DFT results

MgCu6Si2 (P4/mmm, tetragonal), neutral silicon vacancy (VSi), pure-element reservoirs, 36-atom supercell | MACE-MPA-0 (machine-learned potential) | E_f 0.95 eV
HfCrN (P4/nmm, tetragonal) | PBEsol+DMFT | largest persistent d-electron local moment in the paramagnet 0.352 Bohr magnetons | max. instantaneous d moment 2.015 Bohr magnetons
(1 0 0) Nb2Fe surface (I4/mmm, tetragonal), slab thickness = 4.7 Å | DFT (PBEsol) | work function φ 3.97 eV
Ba2As (I4/mmm), (100) surface, 9.8 Å film | DFT (r2SCAN) | work function φ 2.00 eV
USAs (P4/nmm), neutral As-on-S antisite, 24-atom cell | DFT (r2SCAN) | DOS near E_F (about ±0.4 eV) 0.875 states/eV per atom | spin polarization P close to the Fermi level 82.05 % | M_tot per cell 20.61 Bohr magnetons | highest spin magnetic moment among all atomic sites 2.355 Bohr magnetons
barium chromate(V) (R-3m, rhombohedral), calcium on the barium site (CaBa) (6-fold site), 1 out of 6 | DFT (r2SCAN) | spin polarization P close to the Fermi level 99.77 % | M_tot per cell 4 Bohr magnetons | highest spin magnetic moment among all atomic sites 0.806 Bohr magnetons
LiGaSi2O6 (C2/c, monoclinic), germanium on the silicon site (GeSi), 1 out of 8 | hybrid DFT (HSE06) | substitution energy 3.78 eV
TiSnPt2Se8 (P-1, triclinic) | HSE12s | DOS near E_F (about ±0.4 eV) 0.140 states/eV per atom
Sr2PdO4 (Pbam, orthorhombic), nitrogen on the oxygen site (NO) (next to 1 Pd), 1 out of 16 | DFT (r2SCAN) | a-axis lattice constant 6.115 Å | unit-cell edge length b 9.860 Å | lattice parameter c 3.314 Å | mean shortest interatomic distance from the doping site 1.936 Å | volumetric strain based on volume per atom 0.669 %
TiMo5PtAl (Pmm2, orthorhombic) | DFT (PBEsol) | θ_D from the mean sound velocity 427.4 K
cadmium selenide (P42/mnm, tetragonal) | revTPSS (remark: doubtful: the k-mesh, or the interpolation on it, may be too coarse) | reflectance R at λ = 589 nm 22.09 % | index of refraction at 589 nm 2.729 | k (589 nm) 0.325; vs measured: CdSe (wurtzite, P63mc): refractive index 2.57 (single crystal)
D022 niobium trialuminide (I4/mmm, tetragonal), iron on the aluminum site (FeAl) (site 2 of 2), 1 out of 27 | MACE-MPA-0 (machine-learned potential) | substitution energy 1.00 eV
hexagonal lithium peroxide, chromium on the lithium site (CrLi) (site 1 of 2), 1 out of 36 | TPSSh | M_tot per cell 3 Bohr magnetons | highest spin magnetic moment among all atomic sites 1.981 Bohr magnetons
AgBC4N4 (P-43m), Se substituting for N, 1 in 16 | DFT (r2SCAN) | M_tot per cell 1 Bohr magnetons | highest spin magnetic moment among all atomic sites 0.406 Bohr magnetons
Ta2WMoN4 (P3m1), neutral Ta-on-Mo antisite, 32-atom cell, from the pure elements | DFT (PBEsol) | E_f -1.29 eV
Ru4CuAl5, slab model of the (110) surface, approximately 9 Å thick, {310} in cubic notation, with platinum replacing the outermost ruthenium | DFT (r2SCAN) | DOS near E_F (about ±0.2 eV) 0.398 states/eV per atom
Mo5Ge3C (P63/mcm, hexagonal), neutral germanium vacancy (VGe), pure-element reservoirs, 36-atom supercell | MACE-MPA-0 (machine-learned potential) | E_f 1.78 eV
HfZr2NbN4 (R3m, rhombohedral) | hybrid DFT (HSE06) | calculated E_gap 0.00 eV
(11-20) Sr2PdGa3 surface (P-6m2, hexagonal), slab thickness = 8.7 Å | DFT (r2SCAN) | work function φ 3.34 eV
PuRu3C (Pm-3m, cubic), hafnium on the plutonium site (HfPu), x_Hf = 14.3% | vdW-DF2 | DOS near E_F (about ±0.4 eV) 1.135 states/eV per atom | spin polarization P close to the Fermi level 62.40 % | M_tot per cell 23.79 Bohr magnetons | highest spin magnetic moment among all atomic sites 4.397 Bohr magnetons
TiAl3 (C2/m), Zr substituting for Ti, 1 in 9 | r2SCAN+SOC | substitution energy 0.26 eV
(11-20) CaLaAsSe surface (R3m, rhombohedral), slab thickness = 6.4 Å | DFT (r2SCAN) | electron affinity χ 3.02 eV
Fe5Ir (Cmmm, orthorhombic) | hybrid DFT (HSE06) (remark: doubtful: it includes the strain energy of another functional's geometry) | formation energy from the elements -0.18 eV atom⁻¹
SnInSbTe4 (R3m, rhombohedral), 2D sheet, 2 layers thick | mBEEF (remark: doubtful: the gap is so narrow that the bands may be crossed or inverted) | calculated minimum direct energy gap 0.464 eV
Cu2AlBS4 (I-4), (100) surface, 7.6 Å film | hybrid DFT (HSE06) | avg. NN distance r_NN 2.026 Å | vertical distance between the film's topmost and bottommost nuclei 7.844 Å | shortest nearest-neighbor distance 1.787 Å
ordered InP0.75Sb0.25 (Pmm2, orthorhombic), neutral antimony vacancy (VSb), 32-atom host supercell | DFT (PBEsol) (remark: doubtful: the result may have an error that comes from the set-up or the analysis) | highest spin magnetic moment among all atomic sites 0.060 Bohr magnetons
rock salt indium phosphide, scandium on the indium site (ScIn), 1 out of 16 | DFT (r2SCAN) | substitution energy -2.52 eV
NbIr (P4/mmm, tetragonal), arsenic on the iridium site (AsIr), 1 out of 16 | vdW-DF-C09 | DOS near E_F (about ±0.4 eV) 0.772 states/eV per atom
SbSe2 (P-3m1, trigonal), 2D sheet, 2 layers thick | r2SCAN+D3(BJ) | DOS near E_F (about ±0.2 eV) 0.531 states/eV per atom
Co3Pd, slab model of the (0001) surface, thickness t ≈ 8 Å | TM | net spin moment 1.45 μB per atom
Sr2La2O5 (Cmce, orthorhombic), hafnium on the lanthanum site (HfLa), 1 out of 8 | optB88-vdW (remark: doubtful: it includes the strain energy of another functional's geometry) | substitution energy 1.75 eV
orthorhombic calcium zirconate, erbium on the calcium site (ErCa), 1 out of 8 | DFT (r2SCAN) | substitution energy -0.13 eV